H2 adsorbed on Ru(10-15) already carrying 11.8 O adatoms per square nanometre, periodic surface cell of 1.35 square nanometres | rev-vdW-DF2 (remark: this method missed its lab check on clean surfaces; it may split as it lands; the search may have missed a lower arrangement of the layer) | adsorption energy relative to that on the clean surface (positive = destabilized): 0.26 eV
Cp adsorbed on Mo(110) precovered with 11.4 O per nm², periodic surface cell of 1.75 square nanometres | optB88-vdW//rev-vdW-DF2 (remark: the same calculation in rev-vdW-DF2 missed its lab check on clean surfaces; the layer has a lower arrangement that the search missed; the clean surface's cell may differ in width) | adsorption energy relative to that on the clean surface (positive = destabilized): 0.80 eV
Ir(MeCp)(chd) adsorbed on Ir(111) precovered with 1.2 (MeCp) per nm², 1.61 nm² cell, chd: 1,3-cyclohexadiene | r²SCAN+rVV10//rev-vdW-DF2 (remark: the same calculation in rev-vdW-DF2 missed its lab check on clean surfaces; it binds differently on the clean surface) | adsorption energy relative to that on the clean surface (positive = destabilized): 0.48 eV
Ni(EtCp)2 adsorbed on Al/Ni-terminated NiAl(110) precovered with 12.2 Al per nm², periodic surface cell of 1.64 square nanometres | optB88-vdW//rev-vdW-DF2 (remark: the same calculation in rev-vdW-DF2 missed its lab check on clean surfaces; it binds differently on the clean surface) | adsorption energy relative to that on the clean surface (positive = destabilized): -0.56 eV